DFT results

formula & symmetry & theory & result \\
\hline
RbKRhF6 & P3m1 & r²SCAN shifted to the HSE06 gap & long-wavelength limit of the optical refractive index n∞ 1.62; ion-clamped dielectric constant 2.63; refractive index at 589 nm 1.68; static electronic birefringence 0.039; double refraction for 589 nm light 0.079; direct absorption edge (α = 1 μm⁻¹) 2.38 eV \\
Cu(O2)F3 & P2/m & r²SCAN+rVV10 shifted to the HSE06 gap & long-wavelength limit of the optical refractive index n∞ 2.99; ion-clamped dielectric constant 8.94; static electronic birefringence 1.317; double refraction for 589 nm light 2.834; direct absorption edge (α = 1 μm⁻¹) 0.88 eV; calculated excess of the optical onset over the energy gap 0.01 eV \\
Li2Sr5Cl12 & C2/m & r²SCAN+rVV10 shifted to the HSE06 gap & long-wavelength limit of the optical refractive index n∞ 1.67; ion-clamped dielectric constant 2.80; refractive index at 589 nm 1.69; static electronic birefringence 0.015; double refraction for 589 nm light 0.016; Abbe value 48 \\
K3TlNp2O9 & P-3m1 & r²SCAN shifted to the HSE06 gap & long-wavelength limit of the optical refractive index n∞ 2.14; ion-clamped dielectric constant 4.56; refractive index at 589 nm 2.22; static electronic birefringence 0.003; double refraction for 589 nm light 0.003; Abbe value 18 \\
MgN2I2 & C2/m & r²SCAN shifted to the HSE06 gap with spin–orbit coupling & long-wavelength limit of the optical refractive index n∞ 1.84; ion-clamped dielectric constant 3.38; refractive index at 589 nm 1.88; static electronic birefringence 0.090; double refraction for 589 nm light 0.098; Abbe value 26 \\
KO4H4F & Pbca & r²SCAN shifted to the HSE06 gap & long-wavelength limit of the optical refractive index n∞ 1.46; ion-clamped dielectric constant 2.12; refractive index at 589 nm 1.46; static electronic birefringence 0.075; double refraction for 589 nm light 0.077; Abbe value 92 \\
BiSe2 (bismuth diselenide) & C2/m & r²SCAN+rVV10 shifted to the HSE06 gap & long-wavelength limit of the optical refractive index n∞ 3.45; ion-clamped dielectric constant 11.9; refractive index at 589 nm 4.62; static electronic birefringence 0.367; double refraction for 589 nm light 1.089; direct absorption edge (α = 1 μm⁻¹) 1.72 eV \\
Cs2GeSe4 & C2/m & r²SCAN+rVV10 shifted to the HSE06 gap & long-wavelength limit of the optical refractive index n∞ 2.18; ion-clamped dielectric constant 4.76; refractive index at 589 nm 2.34; static electronic birefringence 0.279; double refraction for 589 nm light 0.331; direct absorption edge (α = 1 μm⁻¹) 2.71 eV \\
KFeCl3 & C2/m & r²SCAN+U+rVV10 shifted to the HSE06 gap & long-wavelength limit of the optical refractive index n∞ 1.68; ion-clamped dielectric constant 2.82; refractive index at 589 nm 1.71; static electronic birefringence 0.054; double refraction for 589 nm light 0.060; Abbe value 36 \\
OsC4O4Cl2 & P42/mnm & r²SCAN+rVV10 shifted to the HSE06 gap & long-wavelength limit of the optical refractive index n∞ 1.88; ion-clamped dielectric constant 3.54; refractive index at 589 nm 1.94; static electronic birefringence 0.094; double refraction for 589 nm light 0.105; Abbe value 21 \\
AgBiSeS & P6_3mc & r²SCAN shifted to the HSE06 gap with spin–orbit coupling & long-wavelength limit of the optical refractive index n∞ 3.82; ion-clamped dielectric constant 14.6; refractive index at 589 nm 4.05; static electronic birefringence 0.500; double refraction for 589 nm light 0.004; direct absorption edge (α = 1 μm⁻¹) 1.11 eV \\
Ba3LaIrO6 & R-3c & r²SCAN shifted to the HSE06 gap & long-wavelength limit of the optical refractive index n∞ 2.14; ion-clamped dielectric constant 4.58; refractive index at 589 nm 2.21; static electronic birefringence 0.109; double refraction for 589 nm light 0.127; Abbe value 19 \\